Simulation summary

| Crystal | Space group | Theory | Result |
|---|---|---|---|
| BiAl(BO3)2 | C2 | DFT (r2SCAN) | maximum thickness-mode coupling k_t² for longitudinal bulk acoustic waves 26.1 %; maximum longitudinal piezoelectric constant e_33 1.22 C/m2; max. clamped-film piezoelectric constant e31,f 0.96 C/m2; maximum energy harvesting figure of merit e31,f²/ε 13.0 GPa; largest squared coupling factor of the thickness-shear mode 26.4 %; piezoelectric sensing figure of merit of a clamped film 13.65 GV/m |
| AgCd2GaS4 | Pmn21 | DFT (r2SCAN) | maximum thickness-mode coupling k_t² for longitudinal bulk acoustic waves 1.7 %; highest longitudinal piezoelectric charge constant 7.5 pC/N; maximum longitudinal piezoelectric constant e_33 0.38 C/m2; max. clamped-film piezoelectric constant e31,f 0.43 C/m2; g_33,max 86.2 mV m/N; maximum energy harvesting figure of merit e31,f²/ε 2.2 GPa |
| chalcopyrite ZnSnAs2 | I-42d | DFT (r2SCAN) | maximum thickness-mode coupling k_t² for longitudinal bulk acoustic waves 0.1 %; highest longitudinal piezoelectric charge constant 1.2 pC/N; maximum longitudinal piezoelectric constant e_33 0.11 C/m2; max. clamped-film piezoelectric constant e31,f 0.10 C/m2; g_33,max 8.5 mV m/N; maximum energy harvesting figure of merit e31,f²/ε 0.1 GPa |
| wurtz-stannite Cu2MnSiS4 | - | r2SCAN, with PBEsol+U's ε∞ | maximum thickness-mode coupling k_t² for longitudinal bulk acoustic waves 0.7 %; g_33,max 39.0 mV m/N; maximum energy harvesting figure of merit e31,f²/ε 1.0 GPa; largest squared coupling factor of the thickness-shear mode 1.0 % |
| La4Ga6O15 (lanthanum gallium oxide) | Ima2 | DFT (r2SCAN) | maximum thickness-mode coupling k_t² for longitudinal bulk acoustic waves 1.3 %; highest longitudinal piezoelectric charge constant 10.2 pC/N; maximum longitudinal piezoelectric constant e_33 0.70 C/m2; max. clamped-film piezoelectric constant e31,f 1.28 C/m2; g_33,max 51.0 mV m/N; maximum energy harvesting figure of merit e31,f²/ε 7.9 GPa |
| Na2FeAlSi4O12 | C2 | r2SCAN+U, with HSE06's ε∞ | maximum thickness-mode coupling k_t² for longitudinal bulk acoustic waves 0.0 %; g_33,max 7.3 mV m/N; maximum energy harvesting figure of merit e31,f²/ε 0.3 GPa; largest squared coupling factor of the thickness-shear mode 0.1 % |
| Fe3CrV4O16 (iron chromium vanadium oxide) | C2 | r2SCAN+U, with HSE06's ε∞ | maximum thickness-mode coupling k_t² for longitudinal bulk acoustic waves 0.1 %; g_33,max 6.0 mV m/N; maximum energy harvesting figure of merit e31,f²/ε 0.1 GPa; largest squared coupling factor of the thickness-shear mode 0.1 % |
| Na2CoGeO4 | Pc | r2SCAN+U, with HSE06's ε∞ | maximum thickness-mode coupling k_t² for longitudinal bulk acoustic waves 12.8 %; g_33,max 224.0 mV m/N; maximum energy harvesting figure of merit e31,f²/ε 18.1 GPa; largest squared coupling factor of the thickness-shear mode 23.3 % |
| aluminum monosulfide | R3m | DFT (r2SCAN) | maximum thickness-mode coupling k_t² for longitudinal bulk acoustic waves 0.1 %; highest longitudinal piezoelectric charge constant 1.2 pC/N; maximum longitudinal piezoelectric constant e_33 0.08 C/m2; max. clamped-film piezoelectric constant e31,f 0.10 C/m2; g_33,max 16.9 mV m/N; maximum energy harvesting figure of merit e31,f²/ε 0.1 GPa |
| orthorhombic gallium ferrite | Pna21 | r2SCAN+U, with HSE06's ε∞ | maximum thickness-mode coupling k_t² for longitudinal bulk acoustic waves 1.0 %; g_33,max 26.2 mV m/N; maximum energy harvesting figure of merit e31,f²/ε 3.5 GPa; largest squared coupling factor of the thickness-shear mode 1.5 % |
| AlSiCN | Pmn21 | DFT (r2SCAN) | maximum thickness-mode coupling k_t² for longitudinal bulk acoustic waves 1.7 %; highest longitudinal piezoelectric charge constant 2.1 pC/N; maximum longitudinal piezoelectric constant e_33 0.86 C/m2; max. clamped-film piezoelectric constant e31,f 0.60 C/m2; g_33,max 22.5 mV m/N; maximum energy harvesting figure of merit e31,f²/ε 4.0 GPa |
| Li2FeScSi4O12 | C2 | r2SCAN+U, with HSE06's ε∞ | maximum thickness-mode coupling k_t² for longitudinal bulk acoustic waves 0.2 %; g_33,max 13.6 mV m/N; maximum energy harvesting figure of merit e31,f²/ε 0.2 GPa; largest squared coupling factor of the thickness-shear mode 0.3 % |